## Mo deposition on an Mo(110) substrate by thermal ALD with sequential exposures to Mo(CH2CHCHCH2)3 and then (CH3)2NNH2, doses: 10 Pa for 2 s then 100 Pa for 10 s, with 5 s purges
a mean-field microkinetic model on rev-vdW-DF2 (worse than guessing on published processes) results
remark: this model missed its lab check; the precursor already loosens a ligand as it lands; the model has no sink for the precursor's carbon, so any that stays limits growth; no growth of Mo, with solid C favoured; that may be false, as this functional puts deposition too far uphill; not yet steady
net Mo deposition per ALD cycle at 100 °C: 0.00 atoms/nm²

## MoCl4/SiHCl3/H2 thermal ALD of MoSi2 (dosed in that order) on Si-terminated t-MoSi2(112) (t = tetragonal), doses: 10 Pa for 2 s then 100 Pa for 10 s then 100 Pa for 10 s, with 5 s purges
a mean-field microkinetic model on r2SCAN+rVV10//rev-vdW-DF2 (worse than guessing on published processes) results
remark: this model missed its lab check; some by-products' volatility is assumed; no growth of MoSi2; that may be false, as this functional puts deposition too far uphill
net Mo deposition per ALD cycle at 200 °C: 0.00 atoms/nm²
net Si deposition per ALD cycle at 200 °C: 0.00 atoms/nm²

## thermal ALD of Mo3Si on Si-terminated Mo3Si(110) from Mo(CO)6, then SiH3N(CH3)2, doses: 10 Pa for 2 s then 100 Pa for 10 s, with 5 s purges
a mean-field microkinetic model on r2SCAN+rVV10//rev-vdW-DF2 (worse than guessing on published processes) results
remark: this model missed its lab check; growth from the precursor alone may be false; the model has no sink for the precursor's carbon, so any that stays limits growth; saturation is unsure, as dense layers rebuild the surface; no growth of Mo3Si, with solid C favoured; that may be false, as this functional puts deposition too far uphill
net Mo deposition per ALD cycle at 300 °C: 0.00 atoms/nm²
net Si deposition per ALD cycle at 300 °C: 0.00 atoms/nm²
net Mo deposition per ALD cycle at 400 °C: 0.00 atoms/nm²
net Si deposition per ALD cycle at 400 °C: 0.00 atoms/nm²